First-principles data

r2SCAN gives tetragonal MnGe2 (space group I4/mcm) a plasma energy of 4.30 eV, a root mean square (RMS) electron velocity on the Fermi surface of 4.84 ×10⁵ m/s, a product of resistivity and mean free path of 13.9 ×10⁻¹⁶ Ω m², a lowest plasma frequency ωp of 4.23 eV, a Drude plasma energy (maximum over directions) of 4.33 eV and a resistivity × MFP along the best axis of 13.6 ×10⁻¹⁶ Ω m².